crystal  symmetry  theory  net magnetic moment [μB per atom]
Hf2TiS6  C2/m  rev-vdW-DF2  0.00